Crystal; System; Method; Remark; Result
CH3CH2CH2N(CH3)CH3 adsorbed on Al/Cu-terminated θ-CuAl2(101); -; RPBE//rev-vdW-DF2; the same calculation in rev-vdW-DF2 missed its lab check; "E_ad (negative = bound) -0.11 eV; ΔE_f (vs. CH₄(g), NH₃(g), H₂(g)) 4.64 eV"
MoF₆/aminated m-HfO₂(001) (3.8 μ-NH₂ and 3.8 μ-OH per nm²); 0.95 intact molecules per nm²; r²SCAN+rVV10; "not checked against measurements; the surface is metastable, as it has a lower form; at best metastable, as a reacted form is lower in r2SCAN+rVV10"; energy of adsorption, negative when adsorption is favorable -1.45 eV
ZrCl₄ adsorption on GaN(0001) with Cl coverage of three quarters relative to the top Ga atoms; 0.95 intact molecules per nm²; ωB97M-V//r²SCAN+rVV10; "not checked against measurements; the slab has an unscreened polarization field; a bond of the surface opens"; energy of adsorption, negative when adsorption is favorable -0.66 eV
cyclo[CH(SiI3)CHCHCHCH] adsorbed on Si/Ti-terminated Ti5Si3(0001); -; RPBE//rev-vdW-DF2; "the same calculation in rev-vdW-DF2 missed its lab check; the program warned about an electronic state; some starts fell apart, so it may be short-lived"; "E_ad (negative = bound) -0.52 eV; formation energy relative to HI(g), SiH₄(g), CH₄(g) and H₂(g) 4.36 eV"
InMe3 adsorbed on bare anatase TiO2(001); 0.78 intact molecules per nm²; RPBE-D3//r²SCAN+rVV10; "not checked against measurements; partly dissociated, with a bond stretched by over 18%; the real surface's reconstruction is left out; the surface is metastable, as it has a lower form; at best metastable, as a reacted form is lower in r2SCAN+rVV10; a bond of the surface opens"; energy of adsorption, negative when adsorption is favorable -1.57 eV
NF₃ at the clean hexagonal La₂O₃(0001) surface; 0.83 intact molecules per nm²; ωB97M-V//r²SCAN+rVV10; "not checked against measurements; at best metastable, as a reacted form is lower in r2SCAN+rVV10"; energy of adsorption, negative when adsorption is favorable -0.33 eV
Co(tmeda)Cl2 adsorbed on Co/Si-terminated CoSi(100) precovered with 20.5 Co per nm²; 1.56 nm² cell, tmeda: tetramethylethylenediamine; RPBE//rev-vdW-DF2; "the same calculation in rev-vdW-DF2 missed its lab check on clean surfaces; may include the slab's own magnetism; an adsorbed state may be short-lived; it may split as it lands"; E_ad (negative = bound) -1.09 eV
Al(N(CH3)2)3 adsorbed on Al-terminated D023-ZrAl3(110); -; RPBE//rev-vdW-DF2; the same calculation in rev-vdW-DF2 missed its lab check; "E_ad (negative = bound) -1.16 eV; ΔE_form (ref. Al(s), CH₄(g), NH₃(g), H₂(g)) 5.30 eV"
EtCpH adsorbed on Si-terminated NiSi2(111) precovered with 13.0 Si per nm²; 1.15 nm² cell, EtCpH: 1-ethylcyclopentadiene; RPBE//rev-vdW-DF2; "the same calculation in rev-vdW-DF2 missed its lab check on clean surfaces; the surface itself rearranges"; "E_ad (negative = bound) -0.20 eV; weakening of adsorption relative to the clean surface (positive if weaker) 0.01 eV"
Co(CO)₃(NO) on the CH₃-modified CoSi₂(111) slab (silicon termination, initial CH₃ surface density 5.4 per nm²); A = 1.12 nm²; RPBE//rev-vdW-DF2; "the same calculation in rev-vdW-DF2 missed its lab check on clean surfaces; the surface itself rearranges"; E_ad (negative = bound) 0.68 eV
NH₃ adsorbed on Rh(211) with a precoverage of 2.8 CH₂CHCH₂ nm⁻²; A = 1.07 nm²; rev-vdW-DF2; this method missed its lab check on clean surfaces; "E_ad (negative = bound) -0.88 eV; weakening of adsorption relative to the clean surface (positive if weaker) 0.33 eV"
SiI3OCH3 adsorbed on Si-terminated NbSi2(10-12) precovered with 11.7 O per nm²; 1.53 nm² cell; r²SCAN+rVV10//rev-vdW-DF2; "the same calculation in rev-vdW-DF2 missed its lab check on clean surfaces; the surface itself rearranges; the layer has a lower arrangement that the search missed; may include a further rebuilding of the surface"; E_ad (negative = bound) -0.85 eV